* YLuO₃ [R3c], uniaxial strain ∥ [112̄0]: -1.5%: PBEsol mean transverse normal strain 0.546 %
* WMoTe4 [P-6m2], +1.6% uniaxial strain along [1-100]: rVV10 mean transverse normal strain -0.335 %
* Al₂PAs [R3m], uniaxial strain ∥ [0001]: +1.5%: PBEsol mean transverse normal strain -0.313 %
* HfNbCr₂Mo₄ [P4/mmm], uniaxial strain ∥ [001]: +1%: r2SCAN mean transverse normal strain -0.279 %
* Cd₂SSe [P3m1], uniaxial strain ∥ [0001]: -0.75%: PBE mean transverse normal strain 0.232 %
* InBSb₂ [P4̄m2], uniaxial strain ∥ [001]: +3%: r2SCAN mean transverse normal strain -0.915 %
* InAlO3 [R32], +3% uniaxial strain along [1-100]: PBEsol mean transverse normal strain -0.934 %
* InAl₄P₂As₃ [R3m], uniaxial strain ∥ [0001]: -1%: PBEsol mean transverse normal strain 0.227 %